monoclinic ordered Rb0.75K0.25I2 [Cm] by DFT (PBEsol) -> lowest Γ-point phonon frequency excluding acoustic modes (imaginary reported as negative) 15.48 cm^-1
rhombohedral KLaTl2I6 [R3] by r2SCAN meta-GGA -> average volume per atom 49 Å³/atom